DFT results

At the HSE level, the point defect Cu_Zn (next to 4 Ta and 8 Zn) in intermetallic TaZn3 [P4/mmm, #123] (1 in every 24 substituted) shows a substitutional energy of -0.18 eV. According to r²SCAN, the point defect Ge_P (site 4 of 4) in BGaIn2P4 [Pm, #6] (1 in every 16 substituted) has a lattice parameter along the a axis of 6.710 angstrom, a length of lattice vector b of 3.847 angstrom, a lattice parameter c of 6.833 angstrom, a mean dopant-site bond length (CN = 4) of 2.469 angstrom and a lattice volume change on a per-atom basis of 0.285 %. At the HLE17 level, Sr3PSb [Pmmn] shows a direction-averaged hole mass mh (harmonic mean) of 0.912 m_e. According to MACE-MPA-0 (machine-learned potential), Hg2Mg3SSe4 [Cm, #8] has a volume per atom of 27.9 Å³/atom. According to LDA, InGa4Al [C2/m] (remark: doubtful) has an electronic density of states near the Fermi level (within about 0.2 eV) of 0.393 states/eV per atom. At the GGA-PBEsol level, the (110) surface of PdAg2F5 [C2/c] (9.6 Å film) shows an ionization energy of 5.58 eV. According to GGA-PBEsol, intermetallic TiCoNi4Al4(010) surface [Cm, #8] (film 8.1 angstroms in thickness) has a surface energy per unit area of 1.91 J m⁻². According to MACE-MPA-0 (machine-learned potential), Ag3Br2Cl2 [P-1, #2] has a lowest q = 0 optical phonon frequency ν_opt (minus sign if imaginary) of 27.50 cm⁻¹. According to HSE, the neutral point defect V_Se (site 2 of 4) in a sheet of Hf2Se4Te2Ti (27-atom supercell) has an electronic density of states near the Fermi level (within about 0.4 eV) of 0.359 states/eV per atom. At the r²SCAN level, intermetallic IrAl2(001) surface [Cmcm, #63] (film 12.4 angstroms in thickness) shows an electronic density of states near the Fermi level (within about 0.2 eV) of 0.285 states/eV per atom. According to N12, AgClI2Na2 [Immm, #71] has a K0 of 21 GPa. At the GGA-PBEsol level, a neutral Ag-on-Sc antisite (next to 4 Ag, 3 Al, 1 In and 6 Sc) in Sc4Ag2InAl [R-3m] (32-atom cell) shows an electronic density of states near the Fermi level (within about 0.4 eV) of 0.833 states/eV per atom. According to GGA-PBEsol, the point defect Ru_Si in tribarium silicate (Ba3SiO5) [I4/mcm, #140] (1 in every 4 substituted) has a substitutional energy of 8.35 eV. At the LDA level, the point defect Al_Sn in tin germanide (SnGe6) [P-1, #2] (1 in every 4 substituted) shows a substitutional energy of 0.04 eV. At the r2SCAN+rVV10 level, titanium manganese fluoride (Ti2MnF9) [P-3m1, #164] shows a maximum local spin moment of 4.388 μ_B. At the LDA level, the (100) surface of Mg3Zn2 [Immm] (6.6 Å film) (remark: doubtful) shows an electronic density of states near the Fermi level (within about 0.2 eV) of 0.436 states/eV per atom. According to HSE12s, dihafnium nitride (Hf2N) [Pnnm, #58] has an electronic density of states near the Fermi level (within about 0.4 eV) of 0.353 states/eV per atom. In experiments on GaSb (F-43m), the work function is 4 eV (single crystal, (100) face, p-type). At the r²SCAN level, the (100) facet of gallium antimonide (GaSb) [I-4m2, #119] (film 8.2 angstroms in thickness) (remark: doubtful) shows a work function of 4.54 eV. According to GGA-PBEsol, tantalum aluminum germanide (Ta4AlGe) [I422, #97] has a formation energy of -0.27 eV atom⁻¹. At the B1WC level, GeSb3ScTe7 [P3m1, #156] shows a calculated largest energy gap near the Fermi level of 0.993 eV and a calculated electronic gap between occupied and empty levels of 0.993 eV. At the r²SCAN level, Ta4VMo [I4/mmm] shows a volume per atom of 16.8 Å³/atom. At the GGA-PBEsol level, the (11-20) facet of lanthanum zinc arsenide (LaZn2As2) [P-3m1, #164] (film 8.5 angstroms in thickness) shows a work function of 3.42 eV. According to r²SCAN, intermetallic W7Mo [R-3m, #166] has an electronic density of states near the Fermi level (within about 0.4 eV) of 0.503 states/eV per atom. At the vdW-DF2 level, the neutral point defect V_Zn in platinum zinc antimonide (Pt6ZnSb) [Fm-3m, #225] (32-atom supercell) shows an electronic density of states near the Fermi level (within about 0.4 eV) of 0.615 states/eV per atom. At the r²SCAN level, Ta substituting for Ga in rock-salt GaN [Fm-3m] (1 in 27) shows a lattice parameter along the a axis of 4.250 angstrom, a mean dopant-site bond length (CN = 6) of 2.114 angstrom and a lattice volume change on a per-atom basis of 2.341 %. According to HSE, the (110) facet of lanthanum copper oxide (La3CuO6) [P2/m, #10] (film 9.5 angstroms in thickness) has a calculated minimum vertical band gap of 2.277 eV. In experiments on Fe3Al (Fm-3m), the density is 6.72 g/cm³. According to GGA-PBEsol, Fe3Al [Cmcm] has a lattice parameter along the a axis of 5.108 angstrom, a length of lattice vector b of 8.844 angstrom, a lattice parameter c of 4.116 angstrom, a ρ_calc of 6.947 g/cc, an average nearest-neighbour interatomic distance of 2.470 angstrom and an average distance d_avg from Al to the 12 nearest atoms of 2.562 angstrom. At the AM05 level, the neutral point defect V_Mg in FH2MgRb [P4/mmm, #123] (40-atom supercell) (remark: doubtful: the moment doesn't fit the electron count, so bands are partly filled on this k-mesh) shows a cell spin magnetic moment of 1.554 μ_B and a maximum local spin moment of 0.086 μ_B. At the HISS level, the (11-20) facet of magnesium cadmium zinc sulfide (MgCd2ZnS4) [R3m, #160] (film 6.0 angstroms in thickness) shows a calculated minimum vertical band gap of 3.656 eV. According to GFN1-xTB (tight binding), S7SeTi2Zr2 [Cm, #8] (remark: doubtful: it includes the strain energy of another functional's geometry) has an enthalpy of mixing ΔH_mix from the P2/m end members ZrTiSe4 and ZrTiS4 of -18.59 meV atom⁻¹. According to r²SCAN, the point defect Zn_Al (3-fold site) in intermetallic Ba2Sr3Al5Sn [P-6m2, #187] (1 in every 20 substituted) (remark: doubtful) has an electronic density of states near the Fermi level (within about 0.4 eV) of 0.344 states/eV per atom. According to r²SCAN, manganese zinc carbide (Mn2ZnC) [R3m, #160] has an electronic density of states near the Fermi level (within about 0.2 eV) of 0.402 states/eV per atom, an average electron speed at the Fermi level of 3.357 10⁵ m/s, a near-EF spin polarization of -41.30 % and a maximum local spin moment of 2.598 μ_B.